{"compound": "sodium tellurate", "space_group": "Pbcn, no. 60", "method": "HSE06", "calculated smallest direct band-gap energy E_g,dir [eV]": 4.00, "calculated fundamental gap including spin–orbit effects [eV]": 4.01}
{"compound": "ScZr12In3", "space_group": "P4/mmm", "method": "r2SCAN", "total magnetic moment per atom [μB per atom]": 0.00}
{"compound": "ordered Ge0.875Si0.125", "space_group": "P-43m, no. 215", "method": "r2SCAN", "compression modulus [GPa]": 75}
{"compound": "FeCo2B", "space_group": "Pnma", "method": "r2SCAN", "minimum site-exchange energy of two unlike atoms [eV]": 0.19}
{"compound": "ScAg3Zn8", "space_group": "P3m1", "method": "r2SCAN", "mass density [g cm⁻³]": 8.00, "E_hull (compound itself excluded from the hull) [meV/atom]": 32, "E_coh [eV/atom]": 2.17, "Fermi-level density of states [per eV per atom]": 0.35}
{"compound": "Y4Cu3Bi8", "space_group": "P-4m2", "method": "r²SCAN+rVV10", "V/N [Å^3/atom]": 25.6}
{"compound": "lithium zinc germanate", "space_group": "Pc, no. 7", "method": "r2SCAN", "hole polaron level above the VBM [eV]": 1.24, "self-trapped hole (STH) binding energy [eV]": 0.46}
{"compound": "MgAl2GeN4", "space_group": "Pmn21, no. 31", "method": "r2SCAN", "V/N [Å^3/atom]": 11.0}
{"compound": "Ca2Sc2O5", "space_group": "C2/m, no. 12", "method": "r2SCAN", "total magnetic moment per atom [μB per atom]": 0.00}
{"compound": "(10-14)-oriented KLaTe2 surface", "space_group": "R-3m, no. 166", "method": "band alignment in G0W0 (on r²SCAN's bands)", "remark": "about 0.5 eV less on a face of like energy", "quasiparticle ionisation energy (IE) from G_0W_0 [eV]": 5.66, "depth of the G0W0 conduction band minimum below the vacuum level at the most stable surface [eV]": 2.99}
{"compound": "Mg5Ag3", "space_group": "I4/mcm", "system": "(112) surface", "method": "r2SCAN", "surface energy per unit area [J/m^2]": 0.93}
{"compound": "Ag2CdGeTe4", "space_group": "I-4, no. 82", "method": "r²SCAN+rVV10", "formation energy [eV/atom]": -0.17}
{"compound": "(100)-oriented ullmannite-type IrSbSe surface", "method": "r²SCAN+rVV10", "surface energy per unit area [J/m^2]": 1.45}
{"compound": "(10-14)-oriented Mg2PdCu3 surface", "space_group": "R-3m, no. 166", "method": "r2SCAN", "surface energy per unit area [J/m^2]": 1.43}
{"compound": "CoIr", "space_group": "P-6m2", "system": "(0001) surface", "method": "RPBE", "C adsorption energy (RPBE) [eV]": 1.849, "DFT-RPBE CH3 adsorption energy [eV]": 0.55, "RPBE adsorption energy of C relative to that of CH3 [eV]": 1.30}
{"compound": "Cu2FeO4", "space_group": "Imma, no. 74", "method": "r²SCAN+U", "modulus of rigidity [GPa]": 65, "tensile modulus [GPa]": 173}
{"compound": "CaBi2Te4", "space_group": "R-3m, no. 166", "method": "HSE06+D3", "total magnetic moment per atom [μB per atom]": 0.00}
{"compound": "Sr3PbNiO6", "space_group": "R-3c", "method": "r2SCAN", "mass density [g cm⁻³]": 6.42, "E_hull (compound itself excluded from the hull) [meV/atom]": 115, "E_coh [eV/atom]": 4.81}
{"compound": "(010)-oriented LaSnBi surface", "space_group": "Cmcm, no. 63", "system": "slab: large", "method": "r2SCAN", "H adsorption energy (r2SCAN) [eV]": -0.32}
{"compound": "CuCdGaSe3", "space_group": "Cm", "system": "(112) surface", "method": "r2SCAN", "surface energy per unit area [J/m^2]": 0.39}
{"compound": "TlCuHfSe3", "space_group": "Cmcm, no. 63", "method": "HSE06", "calculated smallest direct band-gap energy E_g,dir [eV]": 1.28}
{"compound": "double perovskite Cs2NaInF6", "method": "r²SCAN0", "total magnetic moment per atom [μB per atom]": 0.00}
{"compound": "(110)-oriented AgCdGaTe3 surface", "space_group": "I-42d, no. 122", "method": "r²SCAN+rVV10", "ionisation energy [eV]": 5.43}
{"compound": "(103)-oriented AcSi2 surface", "space_group": "I41/amd, no. 141", "method": "r2SCAN", "work function [eV]": 3.84}